DFT results

Co1 Pd3 [P6₃/mmc] by PBEsol → atomic volume 13.7 Å3/atom
Cu2 O3 [Cmmm], neutral V_Cu (site 1 of 3), 30 atoms per supercell by PBEsol → density of states within about 0.4 eV of the Fermi energy 0.734 states/eV per atom, spin polarization around the Fermi energy -8.26 %, net μ_spin per cell 3.13 μ_B, largest local spin magnetic moment μ_spin 0.214 μ_B
L12 CrPt3 [Pm-3m], Ge substituting for Pt, 16.7% Ge by vdW-DF-cx → density of states within about 0.4 eV of the Fermi energy 0.800 states/eV per atom, spin polarization around the Fermi energy 46.42 %, net μ_spin per cell 6.744 μ_B, largest local spin magnetic moment μ_spin 3.184 μ_B
YIrPtSi2 [P4/nmm] by r²SCAN → density of states within about 0.2 eV of the Fermi energy 0.288 states/eV per atom
Fe5 Pt4 [I4/mmm] by PBEsol → unit-cell edge length a 7.979 Å, lattice constant c 3.726 Å, crystal density 14.83 g/cm^3, avg. NN distance r_NN 2.577 Å, mean interatomic distance between iron and its 12 nearest neighbouring atoms 2.631 Å
Ag1 Al1 Pd5 [P1] by r²SCAN-L (remark: doubtful: it includes the strain energy of another functional's geometry) → E_f -0.33 eV atom⁻¹
Mg3MoO6 [R3], Au substituting for Mg (site 2 of 3), 16.7% Au by HSE12 → calculated E_LUMO − E_HOMO 1.803 eV, net μ_spin per cell 1 μ_B, largest local spin magnetic moment μ_spin 0.499 μ_B
C1 Cr1 Ti1 [R3m], neutral V_Cr, 36 atoms per supercell by MS1 → density of states within about 0.4 eV of the Fermi energy 0.745 states/eV per atom
Ir1 Sn1 Te4(010) [C2/m], 8.2 Å thick by optB88-vdW → calculated E_gap 0.00 eV
Ba3SrCa2Pd3Ag3 [C2] by PBEsol → E_f -0.39 eV atom⁻¹
Ta2Ni4AlGe5 [I4/mmm] by HSEsol → calculated E_gap 0.00 eV
Hf2 S1 Se5 Ta1, neutral V_Se (site 1 of 5) in a sheet, 27 atoms per supercell by HSE06 (remark: doubtful) → density of states within about 0.4 eV of the Fermi energy 0.239 states/eV per atom
Ge2 Hf2 Pt1(010) [C2/m], 6.1 Å thick by HSE06 → E_vac − E_F 4.49 eV
S2 Te1 Zn3(11-20) [P3m1], 4.0 Å thick by HSE06 → surface formation energy 0.21 J m⁻²
BaAu2GaSi [P4/nmm], neutral Ga vacancy, 30-atom cell by HSE06 → density of states within about 0.4 eV of the Fermi energy 0.448 states/eV per atom
Al3 Ru1 Sc2 [P6₃/mmc], Cd_Al, 5.56% Cd doping by r²SCAN+SOC (remark: doubtful: the average over energy may be far from the value at the Fermi level itself, and can even change the other way) → density of states within about 0.4 eV of the Fermi energy 0.580 states/eV per atom
Al3 As2 In1 P2 [P3m1] by vdW-DF3-opt1 → calculated maximum bandgap in the neighbourhood of the Fermi energy 1.458 eV, calculated E_LUMO − E_HOMO 1.458 eV
Co1 Ir3 Ru1, thin (001)-oriented layer, about 10 Å thick, orientation given in the ordered crystal's axes, with rhodium in place of the outermost iridium by r²SCAN (remark: doubtful) → density of states within about 0.2 eV of the Fermi energy 1.101 states/eV per atom, spin polarization around the Fermi energy -5.63 %, largest local spin magnetic moment μ_spin 1.883 μ_B
La1 Mg1 Ni2 P2(11-20) [P-3m1], 7.9 Å thick by LDA (remark: doubtful: it includes the strain energy of another functional's geometry) → surface formation energy 1.31 J m⁻²
Al5 As1 In1 N5 [P3m1], Si_N (site 1 of 5), site fraction 1/15 by HISS → density of states within about 0.4 eV of the Fermi energy 0.040 states/eV per atom
Cr1 Se8 V3 [R-3m], 2D form, 2L by HSE06 → calculated E_gap 0.00 eV
Al1 Ga3 La2 Pt4 [P-4m2], neutral V_Pt (site 2 of 3), 30 atoms per supercell by r²SCAN+rVV10 → density of states within about 0.4 eV of the Fermi energy 0.588 states/eV per atom
LaZnHfAs3 [P21/m] by OFR2 → density of states within about 0.4 eV of the Fermi energy 0.130 states/eV per atom
Bi3 S6 Si1 [Cmc2₁] by r²SCAN → density of states within about 0.4 eV of the Fermi energy 0.344 states/eV per atom